Simulation summary

La-Y-Ag-Zn compound LaYAgZn in F-43m, (110) surface plane, 10.3 Å film / HSE06 / calculated electronic band gap 0.00 eV